## Ra2MgTeO6 (space group Fm-3m)
HSE06 results
computed direct gap E$_g$^dir: 3.57 eV

## NaCdSb (space group P6$_3$/mmc)
HSEsol results
computed direct gap E$_g$^dir: 0.74 eV
mass density: 5.14 g cm⁻³
energy above the lowest-energy combination of other phases: 71 meV per atom